Computed values

- α-quartz SiO2(0001) with 9.7 geminal silanols per nm², then modified (added HCl: 4.2 per nm²), recoil ejection of HCl from the surface, kick along the outward normal to the group HCl as a whole, which has no covalent bonds to the surface and whose H lies 0.93 Å below the highest atom, 1.44 nm² cell at 0 K, one trajectory after a recoil of 0.381 eV: r²SCAN molecular dynamics (remark: may be off, as the trajectory didn't conserve energy well) magnetic moment summed over the atomic spheres of the HCl at 314.8 fs 0.00 μB, magnetic moment summed over the atomic spheres of the HCl at 383.8 fs 0.00 μB